DFT results

GaTiCa in P4/nmm, tetragonal
functional: PET-MAD-S 1.6 (machine-learned potential)
shear modulus (Hill average): 36.31 GPa
Young's modulus (Hill average): 91.51 GPa
elastic constant C11: 121.5 GPa
elastic constant C12: 21.63 GPa
elastic constant C13: 48.66 GPa
elastic constant C33: 91.73 GPa

CuAg2Mo2 in I4mm, tetragonal
functional: EAM (force field)
remark: doubtful: it relaxed to a cell whose proportions differ from the given one's by over 8%
shear modulus (Hill average): 36.58 GPa
Young's modulus (Hill average): 99.77 GPa
elastic constant C11: 192.2 GPa
elastic constant C12: 72.76 GPa
elastic constant C13: 107.6 GPa
elastic constant C33: 141.4 GPa

Bi2Sc2AlN5 in R3m
functional: PET-OMat-S (machine-learned potential)
shear modulus (Hill average): 74.79 GPa
Young's modulus (Hill average): 191.9 GPa
elastic constant C11: 246.4 GPa
elastic constant C12: 112.6 GPa
elastic constant C13: 74.52 GPa
elastic constant C33: 309.4 GPa

Ba2HFCl2 in P-4m2
functional: optPBE-vdW
shear modulus (Hill average): 19.32 GPa
Young's modulus (Hill average): 49.90 GPa
elastic constant C11: 68.24 GPa
elastic constant C12: 22.58 GPa
elastic constant C13: 30.28 GPa

Al3PAsSb in Cm, monoclinic
functional: DFT-PBEsol
shear modulus (Hill average): 36.96 GPa
Young's modulus (Hill average): 94.10 GPa
Poisson's ratio (Hill average): 0.273
Vickers hardness (empirical estimate): 5.580 GPa
longitudinal speed of sound in a polycrystal: 5.763 km/s

Al2Zn2Se5 in P-3m1, trigonal
functional: SevenNet-l3i5+D3(BJ) (machine-learned potential)
shear modulus (Hill average): 17.44 GPa
Young's modulus (Hill average): 45.33 GPa
elastic constant C11: 87.37 GPa
elastic constant C12: 40.15 GPa
elastic constant C13: 17.42 GPa
elastic constant C33: 44.14 GPa

In4AlGaP4Sb2 in P1
functional: MACE-MPA-0 (machine-learned potential)
shear modulus (Hill average): 26.97 GPa
Young's modulus (Hill average): 70.58 GPa
Poisson's ratio (Hill average): 0.308
Vickers hardness (empirical estimate): 4.073 GPa
longitudinal speed of sound in a polycrystal: 4.548 km/s
transverse speed of sound in a polycrystal: 2.394 km/s

AlLiI4 in I-4, tetragonal
functional: PET-OMat-S (machine-learned potential)
shear modulus (Hill average): 2.48 GPa
Young's modulus (Hill average): 6.08 GPa
elastic constant C11: 5.65 GPa
elastic constant C12: 1.08 GPa
elastic constant C13: 3.84 GPa
elastic constant C33: 8.07 GPa

Hg2Cd2Mg2Te3S3 in C2, monoclinic
functional: PET-MAD-S 1.6 (machine-learned potential)
shear modulus (Hill average): 15.43 GPa
Young's modulus (Hill average): 41.57 GPa
highest zone-centre vibration of the computed cell: 335.5 cm⁻¹
energy of mixing from MgCdHgS3 and MgCdHgTe3 in the Imm2 structure: 26.81 meV/atom
Poisson's ratio (Hill average): 0.347
longitudinal speed of sound in a polycrystal: 3.482 km/s

NbLa2NaO6 in R3, rhombohedral
functional: MACE-MPA-0 (machine-learned potential)
shear modulus (Hill average): 38.73 GPa
Young's modulus (Hill average): 95.36 GPa
elastic constant C11: 149.1 GPa
elastic constant C12: 65.93 GPa
elastic constant C13: 20.57 GPa
elastic constant C33: 72.89 GPa

V2PdAuS4 in P-3m1
functional: PET-MAD-S 1.6 (machine-learned potential)
shear modulus (Hill average): 50.14 GPa
Young's modulus (Hill average): 131.4 GPa
elastic constant C11: 174.6 GPa
elastic constant C12: 54.61 GPa
elastic constant C13: 60.38 GPa
elastic constant C33: 410.3 GPa

BiSr2LiO in P4/mmm, tetragonal
functional: DFT-PBEsol
shear modulus (Hill average): 37.38 GPa
Young's modulus (Hill average): 89.35 GPa
elastic constant C11: 103.3 GPa
elastic constant C12: 21.77 GPa
elastic constant C13: 30.12 GPa
elastic constant C33: 72.37 GPa

AlSc2LaN4 in Pmmm, orthorhombic
functional: SevenNet-0 (machine-learned potential)
remark: doubtful: the cell is unstable against strain in DFT
shear modulus (Hill average): 88.51 GPa
Young's modulus (Hill average): 231.2 GPa
Poisson's ratio (Hill average): 0.306
longitudinal speed of sound in a polycrystal: 7.784 km/s
transverse speed of sound in a polycrystal: 4.117 km/s
elastic Debye temperature: 592.0 K

Sn2As2Te5 in P-3m1, trigonal
functional: rVV10
shear modulus (Hill average): 24.57 GPa
Young's modulus (Hill average): 61.07 GPa
elastic constant C11: 79.70 GPa
elastic constant C12: 20.57 GPa
elastic constant C13: 28.12 GPa

InHg2AgTe2Se2 in Fmm2, orthorhombic
functional: DFT-PBEsol
shear modulus (Hill average): 13.82 GPa
Young's modulus (Hill average): 37.76 GPa
highest zone-centre vibration of the computed cell: 187.1 cm⁻¹
energy of mixing from AgHg2InSe4 and AgHg2InTe4 in the I-42m structure: 11.57 meV/atom
Poisson's ratio (Hill average): 0.366
longitudinal speed of sound in a polycrystal: 3.065 km/s

Co2IrSi3 in P4/mmm
functional: MACE-MPA-0 (machine-learned potential)
shear modulus (Hill average): 50.67 GPa
Young's modulus (Hill average): 143.2 GPa
elastic constant C11: 330.1 GPa
elastic constant C12: 226.3 GPa
elastic constant C13: 259.2 GPa
elastic constant C33: 322.2 GPa